According to r2SCAN meta-GGA, the (110) surface of MoRh2Zn in P4/mmm (5.9 Å film) has a specific surface energy of 2.49 J/m².